{"compound": "Ir_4/α-Al2O3(0001) (clean surface)", "system": "most favorable adsorption geometry found, cluster unreacted with the surface", "method": "HSE06+D3(BJ)//r2SCAN+rVV10", "remark": "the same calculation in r2SCAN+rVV10 missed its lab check; the program warned about an electronic state", "binding energy per atom against isolated adatoms (positive if bound) [eV]": 2.12, "binding energy per atom against free atoms (positive if bound) [eV]": 4.15, "energy to split into adsorbed clusters of 2 and 2 atoms [eV]": 2.85}
{"compound": "C2H4 adsorbed on Ir(211)", "method": "r2SCAN+rVV10//rev-vdW-DF2", "remark": "the same calculation in rev-vdW-DF2 missed its lab check on binding energies", "harmonic free energy of adsorption at 10 Pa (200 °C) [eV]": -1.05, "harmonic free energy of adsorption at 10 Pa (300 °C) [eV]": -0.81, "harmonic free energy of adsorption at 10 Pa (400 °C) [eV]": -0.56}
{"compound": "wurtzite AlN alloyed with Ca and Ti at 8.33% and 8.33% of the cation sites, respectively", "system": "film orientation (0001), -2% biaxial strain, Al40Ca4Ti4N48 simulation cell, one quasi-random structure", "method": "DFT (r2SCAN)", "remark": "the same calculation in HSE06 missed its lab check", "calculated band gap (counting any defect levels) [eV]": 1.98}
{"compound": "SiOCH modeled as methylated amorphous SiO2 with 2.8 Si-CH3 and 1.4 OH groups per nm², following O-H* + MoOF4 → O-MoOF3* + HF", "system": "reaction MoOF3* + H2 → MoHOF2* + HF, 1.45 nm² supercell", "method": "r2SCAN+rVV10", "remark": "one patch of a glass that a learned potential made; the reference surface relaxed to a lower form; the slab may have a lower form", "Bader charge of the reacting Mo atom at the transition state [e]": 2.88, "Bader charge of the reacting F atom at the transition state [e]": -0.70}
{"compound": "gaseous ZrCl4(SMe2)", "system": "name: tetrachloro(dimethyl sulfide)zirconium", "method": "ωB97M-V//ωB97X-D3(BJ)", "change in the cation's energy on relaxing from the neutral's geometry (the cation is in loosely held pieces) [eV]": -0.97, "change in the anion's energy on relaxing from the neutral's geometry [eV]": -0.44}
{"compound": "purple plague", "space_group": "Fm-3m", "system": "slip by 1/2[1-10] on (110), slip between atomic layers separated by 2.13 Å", "method": "DFT (r2SCAN)", "remark": "not checked against measurements", "unstable stacking fault energy (relaxed only along the normal) [mJ/m²]": 1424, "fraction of the slip at the energy's maximum (relaxed only along the normal)": 0.5, "greatest restoring stress (relaxed only along the normal) [GPa]": 10.91}
{"compound": "layered-hexagonal ZnO with zero layer buckling imposed", "system": "wz (0001) in-plane lattice, ε_∥ = 0%", "method": "HSE06 on r2SCAN+rVV10 geometries", "remark": "not checked against measurements", "highest filled level relative to the wurtzite film's (aligned at the anions) [eV]": 0.20, "lowest empty level relative to the wurtzite film's (aligned at the anions) [eV]": 0.50}
{"compound": "Si(111), with one H on each top Si atom", "system": "band of the Si-H stretch of SiH bonded to three Si (the higher in wavenumber of 2 such; 3 modes per cell) at the reacting site after the step Si-H* + SiMe3(NMe2) → Si-SiMe3* + HNMe2, 1.2 nm² cell", "method": "rev-vdW-DF2", "remark": "the product may have lower forms", "mean length of the stretching bonds [Å]": 1.504}
{"compound": "amorphous In-Zn oxide (In:Zn = 1:3)", "system": "O atom (neighbours Zn at 1.89 Å (which has 4 O), Zn at 1.93 Å (4 O), Zn at 1.95 Å (4 O), Zn at 1.96 Å (4 O)), defect-free, quenched sample 4", "method": "r2SCAN ΔSCF", "remark": "not checked against measurements; a learned potential made the glass", "core-level O 1s binding-energy shift (relative to its element's mean in the defect-free film) [eV]": -0.01}
{"compound": "rock-salt TiN", "space_group": "Fm-3m", "system": "F on N's site", "method": "RPBE", "remark": "not checked against measurements", "isotropic principal value of the elastic dipole (positive if it expands the crystal) [eV]": 8.9}
{"compound": "NaCl-type zirconium monoarsenide", "system": "crystal structure from r2SCAN", "method": "HSE06 + Boltzmann transport with a constant mean free path", "remark": "the same calculation in r2SCAN missed its lab check; the lattice has imaginary phonons at 295 K in one or more functionals", "apparent carrier density from the size of the mean Hall coefficient at 295 K [×10²² cm⁻³]": 3.46, "Hall mobility at 295 K per nm of mean free path [cm²/(V s)]": 1.75}
{"compound": "oxygen vacancy in amorphous mixed In–Ga oxide, metal ratio In:Ga = 2:1", "system": "number of atoms: 180, sample index: 8, Fermi level: CBM, reference: ½O2", "method": "DD-PBE0", "remark": "a learned potential made the glass; not checked against measurements", "formation energy at the most stable site (charge +2) [eV]": 1.66, "formation energy at the most stable site (charge 0) [eV]": 2.24}
{"compound": "amorphous InZnO_x (In/Zn = 1/1)", "system": "Zn atom (bonded to 4 O; 3.37 Å from the defect) at an O vacancy holding one H (charge +1; as H on metal; the missing O was bonded to 3 In and 1 Zn; nearest metals Zn at 1.9 Å, In at 2.2 Å, In at 2.6 Å, In at 2.7 Å and Zn at 2.7 Å)", "method": "HSE06 on r2SCAN geometries", "remark": "such values missed their lab check; a learned potential made the glass", "quadrupole coupling C_Q of ⁶⁷Zn [MHz]": -29.4}
{"compound": "the gas-phase ion-pair formation e⁻ + GeH3(iBu) → GeH2(iBu)⁺ + H⁻ + e⁻", "method": "B2GP-PLYP-D3(BJ)//ωB97X-D3(BJ)", "remark": "not checked against measurements", "thermochemical threshold energy at 0 K [eV]": 9.85}
{"compound": "Al-site Ni at the [1-10] symmetric tilt Σ3 (112) grain boundary in CsCl-type RuAl", "system": "areal solute density 1/0.87 nm⁻²", "method": "DFT (PBEsol)", "remark": "not checked against measurements; a lower, rearranged form isn't counted", "segregation energy from a substitutional site in bulk RuAl (negative if bound) (most stable site) [eV]": -0.26}
{"compound": "interstitial F at the (101)[010] symmetric tilt grain boundary in θ-CuAl2", "system": "most stable interstitial site, one solute atom per 0.92 nm²", "method": "DFT (r2SCAN)", "remark": "not checked against measurements; a lower structure of the clean boundary exists", "segregation energy from an interstitial site in bulk CuAl2 (negative if bound) [eV]": -0.66}
{"compound": "amorphous HfO2 and amorphous SiO2 between TiN(001) electrodes with 1.7 more O per nm²", "system": "O atom (bonded to 3 Hf at 2.01 to 2.36 Å; 2.8 Å from the defect's centre; 4.3 Å into the amorphous HfO2 from the electrode's outer plane) at C on O's site (2.1 Å into the amorphous HfO2 from the electrode's outer plane) in a stack", "method": "DFT (r2SCAN)", "remark": "one small model of the interface; includes a wider rearrangement of the stack", "Bader charge of O (ground state) [e]": -1.32, "gain of electrons on the atom with a core hole (in the bands within about 1 eV of the Fermi level)": 0.00}
{"compound": "InGaZnO4 (amorphous)", "system": "O atom (bonded to 1 In, 1 Ga and 2 Zn; 3.08 Å from the defect) at interstitial H (charge -1; as a hydroxyl; nearest metals Ga at 2.4 Å, Zn at 2.6 Å, In at 2.8 Å, Ga at 3.1 Å and Zn at 3.3 Å)", "method": "DFT (r2SCAN)", "remark": "such values missed their lab check; a learned potential made the glass; metals trap two of the electrons, and in HSE06 such forms are almost never as stable as charge +1; includes a lasting rearrangement of the glass", "quadrupole coupling C_Q of ¹⁷O [MHz]": -3.87, "field-gradient asymmetry η": 0.18}
{"compound": "Mo in the Σ = 5 (310) symmetric tilt boundary of fcc Cu, tilt axis [001]", "system": "substitutional solute on the Cu site, 1.24 atoms nm⁻²", "method": "r2SCAN + Landauer transport", "remark": "this method missed its lab check on pure metals' clean boundaries; what a magnetic solute adds depends strongly on the functional; the functionals differ on the solute's moment; may not be converged", "specific resistance of one spin channel alone (spin up) [fΩ m²]": 0.772, "specific resistance of one spin channel alone (spin down) [fΩ m²]": 0.730}
{"compound": "gas-phase dissociative electron attachment e⁻ + ZrH(NHMe)3 → Zr(NHMe)3⁻ + H", "method": "r2SCAN-D4//ωB97X-D3(BJ)", "remark": "not checked against measurements", "thermochemical threshold energy at 0 K [eV]": 3.02}
{"compound": "amorphous Si3N4 (NH2: 4.3 nm⁻², NH: 4.3 nm⁻²)", "system": "C atom (bonded to 2 H, C and Al; one of 3 alike) of intact adsorbed AlEt3, surface coverage 0.86 nm⁻²", "method": "r2SCAN+rVV10", "remark": "one small patch, and a learned potential made the glass; the surface is metastable, as it has a lower form", "bond length C-H [Å]": 1.10, "bond length C-C [Å]": 1.53, "bond length C-Al [Å]": 2.01, "height above the adsorbate-free surface's top heavy atom [Å]": 1.4}
{"compound": "reaction 4/3 AlH3(N(CH3)3)(g) + 1/2 [RuCl4]2(g) → Ru(s) + 4/3 AlCl3(g) + 4/3 N(CH3)3(g) + 2 H2(g)", "method": "ωB97M-V with measured sublimation enthalpies", "remark": "this method missed its lab check", "reaction enthalpy at 298 K [eV]": -6.55}
{"compound": "HCOOH* + F* → HCOO* + HF* over Mo(110) at an F precoverage of 10.7 per nm²", "system": "surface cell area 1.12 nm²", "method": "RPBE//rev-vdW-DF2", "remark": "an adsorbed state may be short-lived; the layer rearranges into a higher form than its reference, and a lower one may exist; the layer has a lower arrangement that the search missed", "reverse activation barrier from the separately adsorbed products [eV]": 0.51}
{"compound": "fragmentation pathway [NbBr2]⁺ → NbBr + [Br]⁺ (gas phase)", "method": "ωB97M-V//ωB97X-D3(BJ)", "remark": "not checked against measurements", "dissociation energy at 0 K [eV]": 8.03}